Computed values

non-crystalline HfO2 with 6.7 surface OH groups per square nanometer, reaction O-H* + BuCHCH2 → O-(BuCHCH2·H)* (BuCHCH2 = 1-hexene), in-plane cell area 1.19 nm², pressure of the gas 10 Pa by transition-state theory on rev-vdW-DF2//r2SCAN+rVV10 (remark: this method missed its lab check on sticking probabilities; one patch of a glass that a learned potential made) => Arrhenius activation energy of the reaction from the adsorbed state at 250 °C 1.46 eV, log10(k/s⁻¹) from the adsorbed state at 250 °C -3.9, log10 of the forward turnover frequency in s⁻¹ at 250 °C, neglecting the reverse reaction -10.5
H-capped silicon (100)-(2×1) surface, one H on each atom of the dimers, reaction Mo(C6H6)2 → Mo(C6H6)* + C6H6, A = 1.18 nm² per cell by r2SCAN+rVV10 (remark: not checked against measurements; other bonds change too) => energy cost of desorbing the volatile by-product 0.38 eV
a-C:H network whose H atomic fraction is 36% (represented by C96H54), one triplet O2 molecule, bottleneck of a single cell, C26 ring, center 1.43 Å from nearest unperturbed host atom, min. contact O–H 1.70 Å by r2SCAN+rVV10 (remark: not checked against measurements; the glass is a bond-switching model; the search can miss sites where the gas takes an electron or reacts; another electronic state may be lower) => Ea for diffusion (highest transition state on the easiest route through the glass vs. the most stable site) 1.96 eV
Mg-doped polar orthorhombic ZrO2 (Pca2₁) with Mg on 3.12% of cation sites and charge-compensating vacancies on 1.56% of O sites, (111) film, +2% biaxial strain, one Zr31MgO63 SQS by r2SCAN+rVV10 => ECN of Mg 5.3, average bond length lav of Mg 2.116 Å, ECN of Zr 6.5, average bond length lav of Zr 2.150 Å, ECN of O 3.3, average bond length lav of O 2.150 Å
an isolated pair of neutral Br and Au atoms, lowest electronic state found, spin-unrestricted by scalar-relativistic r2SCAN => net number of unpaired electrons at 1.1 Å 0.00, net number of unpaired electrons at 1.2 Å 0.00, net number of unpaired electrons at 1.3 Å 0.00, net number of unpaired electrons at 1.4 Å 0.00, net number of unpaired electrons at 1.5 Å 0.00, net number of unpaired electrons at 1.6 Å 0.00
solid In(acac)(Me)2, molecular crystal in the P-1 structure, primitive cell of 2 formula units by rev-vdW-DF2 => d_avg(In–O) 2.271 Å, d_avg(In–C) 2.151 Å, closest intermolecular O···O contact 2.84 Å, minimum intermolecular C–H distance 2.83 Å, closest intermolecular C···C contact 3.50 Å, minimum intermolecular In–O distance 2.60 Å
bare Ge(100) in the p(2×2) buckled-dimer reconstruction, F atom (bonded to Ge of the surface; one of 2 alike) of reacted F2 (split into 2 × F (on Ge)), at a coverage of 0.78/nm² by PBEsol ΔSCF on r2SCAN+rVV10 geometries (remark: other products may be lower) => fluorine 1s ionisation energy referred to the adsorbate-free surface's vacuum level after calibration against a single measured line 688.73 eV
H-free amorphous silicon oxycarbide with 9 at.% C (Si42C10O64 model), reaction Si-O + H2 → Si-H + H-O of one molecule with one Si-O bond, one site picked for a low-lying TS, d(Si–O) = 1.7 Å, ∠Si–O–Si = 125°, attacked Si bound to 3 O + 1 C, leaving O to 2 Si by r2SCAN on r2SCAN+rVV10 geometries (remark: barely checked against measurements; the glass is a bond-switching model; probably about 0.2 eV too low, to judge by coupled cluster on molecules) => barrier height ΔE‡ relative to the infinitely separated molecule and glass 1.56 eV, Ea (from the molecule's lowest state next to the bond) 1.60 eV
amorphous In2O3, In atom (bonded to 5 O at 2.04 to 2.22 Å), quenched, defect-free, sample ID 2 by LAK on r2SCAN geometries (remark: such values missed their lab check, which had only other elements; a learned potential made the glass) => C_Q(¹¹⁵In) -185 MHz
amorphous InGaZnO4, H atom (of a hydroxyl; nearest O at 0.965 and 2.89 Å; its O has Ga at 1.96 Å (which has 5 O), Zn at 2.15 Å (5 O), In at 2.63 Å (4 O)) at interstitial H (charge -1; as a hydroxyl; nearest metals Ga at 2.5 Å, Zn at 2.7 Å, In at 3.0 Å, In at 3.2 Å and Zn at 3.6 Å) by HSE06 on r2SCAN geometries (remark: such values missed their lab check, which had only other elements; a learned potential made the glass; metals trap two of the electrons, and in HSE06 such forms are almost never as stable as charge +1; includes a lasting rearrangement of the glass) => ²H NMR quadrupolar coupling parameter C_Q 0.308 MHz, quadrupolar asymmetry 0.03
the first intermediate in the aqueous cleavage of the Y-O bond of YF2(H2O)-OY(OH)2(H2O) (a cluster model of Y2O3) by F⁻, 3 further explicit waters, etchant at 1 mol/L, a path on which the metal first binds the new group; at this point: with the bond whole and a new group other than water on the metal by ωB97M-V/SMD//B3LYP-D4 => Y-O WBO (bond to leaving group) 0.40, IAO charge on the central Y atom 1.45 e, IAO-derived partial atomic charge on the O being displaced -0.86 e
thermally activated ALD of Ir on the (211) face of iridium by dosing bis(ethene)(cyclopentadienyl)iridium and then H2, doses: 10 Pa for 2 s then 100 Pa for 10 s, with 5 s purges by a mean-field microkinetic model on rev-vdW-DF2 (worse than guessing on published processes) (remark: this model missed its lab check; every site acts as a step edge in the model; the precursor already loosens a ligand as it lands; the model has no sink for the precursor's carbon, so any that stays limits growth; the precursor may go on decomposing, so the real window may end far lower; the film may be impure; by-products leave only because the model's crowding weakens their binding; the window has gaps) => lower limit of the ALD temperature window (scanned from 50 to 400 °C) 50 °C
indium gallium oxide (amorphous, 1 In per 1 Ga), O atom (neighbours Ga at 1.87 Å (which has 4 O), Ga at 1.91 Å (6 O), In at 2.06 Å (6 O)), defect-free, melt-quenched sample 3, broadened by 1 eV, energy scale aligned to the experimental peak of ZnO by LAK with a full core hole on r2SCAN geometries (remark: not checked against measurements; a learned potential made the glass) => oxygen K-edge photoabsorption cross section at peak 1 of 3 1.00 Mb, maximum cross-section σ_max of O K-edge absorption peak 2 of 3 0.74 Mb, peak absorption cross section σ_peak at the oxygen K edge (3rd peak out of 3) 0.70 Mb
bare (110) face of tungsten, reaction C4H10N* → C4H9* + HN* at a full inhibitor layer of butylamine (bound by BuNH2 → C4H10N* + ½ H2; 6.1 per nm²), A = 1.48 nm² per cell by r2SCAN+rVV10 (remark: this method missed its lab check on layers' densities and losses) => Ea 1.46 eV
a-Si3N4 with 4.3 NH2/nm² and 4.3 NH/nm², reaction N-H* + HfCp(NMe2)3 → N-Hf(C5H5)(NMe2)2* + HNMe2 (HfCp(NMe2)3 = (cyclopentadienyl)tris(dimethylamido)hafnium) at a full inhibitor layer of benzotriazole (bound by benzotriazole + NH2* → C6H4N3* + NH3; 3.4 per nm²), less one molecule per cell,, in-plane cell area 1.16 nm², pressure of the gas 10 Pa by transition-state theory on rev-vdW-DF2//r2SCAN+rVV10 (remark: not checked against measurements; its edge-sharing tetrahedra may be unusually reactive; one patch of a glass that a learned potential made; the slab has a lower form; with estimated vibrations) => log₁₀ of the net reaction rate per surface site (s⁻¹) at 150 °C, side reactions ignored -18.8, log₁₀ of the net reaction rate per surface site (s⁻¹) at 250 °C, side reactions ignored -16.4, log₁₀ of the net reaction rate per surface site (s⁻¹) at 350 °C, side reactions ignored -14.8
gas-phase dissociation SiF3(acac)⁺ (rearranged) → SiF3⁺ + acac, acac: acetylacetonato by ωB97M-V//ωB97X-D3(BJ) (remark: not checked against measurements) => E_diss at 0 K 4.45 eV
non-crystalline SiO2 with 4.1 surface OH groups per square nanometer, reaction O-H* + SiMe2(NMe2)2 → O-SiMe2(NMe2)* + HNMe2 (SiMe2(NMe2)2 = bis(dimethylamino)dimethylsilane), A = 1.45 nm² per cell by r2SCAN+rVV10 (remark: not checked against measurements; one patch of a glass that a learned potential made; the slab has a lower form) => ΔE_rxn (separated reactants → adsorbed products) -1.69 eV, reaction energy from the separated reactants to the separated products -1.28 eV, energy cost of desorbing the volatile by-product 0.41 eV
adsorbate-free Rh (111) facet, S atom (bonded to H and C, and to 2 Rh of the surface) of intact adsorbed BuSH, at a coverage of 1.01/nm² by PBEsol ΔSCF on r2SCAN+rVV10 geometries (remark: not checked against measurements; at best metastable, as a reacted form is lower) => core-level S 2p3/2 binding-energy shift (relative to S bonded to H and C in gaseous BuSH, after adding the adsorbate-free surface's work function) 0.16 eV
amorphous indium gallium zinc oxide with an atomic ratio of In:Ga:Zn = 1:3:6, O atom (bonded to 1 In, 1 Ga and 1 Zn; 2.71 Å from the defect) at an O vacancy (charge 0; the missing O was bonded to 1 In, 1 Ga and 1 Zn; nearest metals Ga at 1.7 Å, In at 1.8 Å, Zn at 2.5 Å, Zn at 3.3 Å and Zn at 3.5 Å) by LAK on r2SCAN geometries (remark: such values missed their lab check; a learned potential made the glass) => ¹⁷O QCC (C_Q) 3.73 MHz
one Bi interstitial in FSG (SiOF) with 7% F, charge +1 e, most stable site in each amorphous cell, cell-averaged by DFT (r2SCAN) (remark: this method missed its lab check; the glass is a bond-switching model) => nearest-neighbor distance of Bi 2.49 Å
Pt(111) surface carrying 1.2 adsorbed bromine atoms per nm², with no termination before adsorption, removal of one surface atom as Pt(g), surface area of 0.80 nm² per cell by rev-vdW-DF2//r2SCAN+rVV10 (remark: not checked against measurements; an upper bound; r2SCAN+rVV10's magnetism here may be an artefact) => lowest-energy removal cost among the sites examined, any ligands taken off the surface 6.65 eV
a 4-atom Al cluster on θ-TaN(0001), with a full layer of NH in the places of the next N, unreacted with the surface by RPBE (remark: the same calculation in r2SCAN+rVV10 missed its lab check; rests on an intact structure that is metastable against reacting with the surface; an idealized termination) => energy of the heaped or upright form less the flat-lying form -1.34 eV
cation-deficient wurtzite Al0.83Sc0.17N with 2.08% of cation sites vacant to compensate O on 6.25% of anion sites, relaxed lattice parameters and positions (zero stress), one Al39Sc8N45O3 SQS, no configurational averaging by hybrid DFT (HSE06) => ε⊥(0) relative to c at fixed strain 8.30, static dielectric tensor component ε33 at fixed strain 11.99
a 5-atom Pd cluster on bare tetragonal W2N(001), of the β-Mo2N type, lowest form found, unreacted with the surface by DFT (PBEsol) (remark: the same calculation in r2SCAN+rVV10 missed its lab check; rests on an intact structure that is metastable against reacting with the surface; the surface is metastable, as it has a lower form) => E_frag (3 + 2 atoms, fragments adsorbed) 2.08 eV
hexagonal close-packed titanium, copper–vacancy pair moving on the titanium sublattice, path: the lowest for long-range travel within one plane by RPBE (remark: a rival form or path lies close; the same calculation in PBEsol missed its lab check) => ΔP_min, lowest principal value of the transition-state elastic dipole tensor less the orientational average of the ground-state one (P > 0 for expansion) -0.7 eV, middle eigenvalue of ΔP = P_saddle − ⟨P_ground state⟩, with ⟨ ⟩ the average over orientations (positive for lattice expansion) -0.3 eV, highest principal value of the activation elastic dipole tensor (saddle point minus orientation-averaged ground state, positive for expansion) 6.1 eV
bare Ru(0001), reaction Hf(NMe2)4 → Hf(NMe2)3* + NMe2* (Hf(NMe2)4 = tetrakis(dimethylamido)hafnium) at a full inhibitor layer of trimethylamine (bound by NMe3 → C3H8N* + ½ H2; 3.2 per nm²), less one molecule per cell,, 1.57 nm² cell by r2SCAN+rVV10 (remark: not checked against measurements; the inhibitors move aside, over an unknown barrier) => ΔE_rxn (separated reactants → adsorbed products) -0.85 eV
gaseous TaH3, name: tantalum trihydride by binary-encounter-Bethe (BEB) theory on Hartree-Fock orbitals with an ωB97M-V threshold (remark: not checked against measurements; Hartree-Fock's electronic state may differ from DFT's) => rate coefficient for ionization by electron impact (Maxwell–Boltzmann distribution, k_BT_e = 2 eV) 5.6e-16 m³/s, rate coefficient for ionization by electron impact (Maxwell–Boltzmann distribution, k_BT_e = 3 eV) 3.3e-15 m³/s, rate coefficient for ionization by electron impact (Maxwell–Boltzmann distribution, k_BT_e = 5 eV) 1.7e-14 m³/s, rate coefficient for ionization by electron impact (Maxwell–Boltzmann distribution, k_BT_e = 10 eV) 6.8e-14 m³/s
wurtzite GaN containing 33.3 at.% lutetium relative to total cations, (0001) film, -3% biaxial strain, one Ga32Lu16N48 SQS by r2SCAN+rVV10 => Bader charge of Ga (average) 1.64 e, Bader charge of Lu (average) 1.92 e, Bader charge of N (average) -1.73 e
single H2O molecule on free-standing 1L h-BN with a triangular N-centred four-atom vacancy whose 6 edge atoms are replaced by O, at the vdW adsorption minimum by r2SCAN+rVV10 => maximum displacement of the membrane atoms 0.16 Å, total magnetic moment μ_tot (spin contribution) 0.00 Bohr magnetons
columbium (space group Im-3m, No. 229), tantalum replacing niobium at the pure screw (1/2)⟨111⟩ dislocation, 1/2⟨111⟩ dislocation, line along ⟨111⟩, one defect every 8.5 Å along the dislocation by r2SCAN on PBEsol geometries (remark: this method missed its lab check in other metals; only the best place tried, as it's hardly bound or is repelled) => segregation energy to the dislocation, sign chosen so that positive means attraction -0.01 eV
gallium zinc oxide (amorphous, 2 Ga per 1 Zn), Ga atom (neighbours O at 1.82, 1.85, 1.86 and 1.89 Å; nearest metal Ga at 3.03 Å; 4.31 Å from the defect) at an O vacancy (charge +1; the missing O was bonded to 2 Ga and 1 Zn; nearest metals Zn at 1.6 Å, Ga at 1.7 Å, Ga at 3.1 Å, Ga at 3.3 Å and Ga at 3.3 Å) by DFT (r2SCAN) (remark: not checked against measurements; a learned potential made the glass; this method's Ga and In couplings were 30 to 70% too small in two measured radicals; the isotropic part lacks core polarization; this form is never the stable one in HSE06) => ⁶⁹Ga isotropic hyperfine coupling constant 131 MHz, ⁶⁹Ga principal HFCC (smallest in magnitude) 127 MHz, principal ⁶⁹Ga hyperfine coupling constant of intermediate magnitude 127 MHz, principal ⁶⁹Ga hyperfine coupling constant of largest magnitude 139 MHz
gas-phase reaction Si(OCH3)3(CH2CH2CH3) + cyclo[OSiH2OSiH2] → Si(OCH3)2(CH2CH2CH3)(OSiH2OSiH2OCH3), second reactant: a molecular model of a siloxane ring of two Si; surface modeled: silica by PBE0-D3(BJ)//ωB97X-D3(BJ) (remark: not checked against measurements) => ΔH‡ (298 K, singlet path, vs. separated reactants) -7.1 kJ/mol